DFT results

monoclinic Mg3CdZn2Te6 (Cm) was studied in DD-RSH-CAM, where its computed width of the largest electronic gap close to EF equals 2.642 eV and its computed gap between the highest occupied and lowest unoccupied levels equals 2.642 eV.